First-principles data

Within r2SCAN+rVV10, a near-interface C dangling bond with three Si back-bonds at SiO2 on both polar faces of 4H-SiC, in model 3 (0.8 Å into the 4H-SiC from interface 2, the C face, (000-1), of 4H-SiC against SiO2, total charge 0, reaction: C• + H2 → C-H + H) (remark: one path at one site in one model; the same calculation in HSE06 missed its lab check) is found to have an initial-state energy, EIS, with the lone neutral dangling bond and H2 in the gas phase as the energy zero of 0.10 eV, an energy of the transition state with respect to the neutral dangling bond plus free H2 of 0.71 eV, a relative energy of the final state (zero: separated neutral dangling bond and H2 gas molecule) of 0.23 eV and a reaction energy at infinite separation of reactants and products of 0.32 eV.
a twofold-coordinated N with a dangling bond (bonded to two Si) near Si3N4/Al0.25Ga0.75N interfaces on polar Al0.25Ga0.75N faces (2.7 Å into the amorphous Si3N4 from interface 1, the metal face, (0001), of Al0.25Ga0.75N against Si3N4, total charge 0, reaction: N• + H2 → N-H + H) was studied in HISS (remark: one path at one site in one model; the dangling bond's spin starts on another atom; the released atom ends up bonded, not free; not checked against measurements), where its initial-state energy, EIS, with the lone neutral dangling bond and H2 in the gas phase as the energy zero equals 0.95 eV, its relative energy of the final state (zero: separated neutral dangling bond and H2 gas molecule) equals -0.83 eV and its reaction energy at infinite separation of reactants and products equals -0.38 eV.